Computed values

PbSi₅Ge₅C (space group Cm); LAK; calculated smallest direct gap 0.346 eV
Li₂TaNbO₆ (space group R3), +2% strain applied along the [0001] axis; HSE06@PBE; calculated band gap 5.43 eV
monoclinic LiBO₂, -2.25% strain applied along the [001] axis; DFT (PBEsol) (remark: without LO-TO splitting); highest zone-center phonon 1462 cm-1
HfSSe, two-dimensional crystal, +0.8% uniaxial strain along the shortest lattice vector; SevenNet-0 (machine-learned potential) (remark: without LO-TO splitting); highest zone-center phonon 298 cm-1
Li3Al2 (space group R-3m), +1% biaxial strain in the (0001) plane; DFT (PBE); volume 16.6 Å³/atom
NbW₂MoS₈ (space group Pmm2); DFT-LDA; density of states within about 0.4 eV of the Fermi level 0.238 states/eV per atom
GeSn₂N₄ (space group P2₁/m); PET-MAD-S 1.6 (machine-learned potential); formation energy 0.11 eV/atom
Sc₂SeTe₂ (space group P6̄m2), +2% (0001) biaxial strain; PET-OMAD-S (machine-learned potential); energy relative to the unstrained cell 10.36 meV/atom; mean in-plane stress, positive in tension 2.695 GPa
BaSr₂O₃ (space group P3̄m1), -2% strain applied along the [0001] axis; RPBE; volume 19.4 Å³/atom
Cd₃MgTe₄ (space group Cmmm); PET-OMat-S (machine-learned potential); volume 28.4 Å³/atom
LuGaPb (space group Imma); MACE-MPA-0 (machine-learned potential); bulk modulus 38 GPa
Co₂PtPd (space group P4mm), -3.6% (110) biaxial strain; r2SCAN+rVV10; magnetic moment 1.22 μB/atom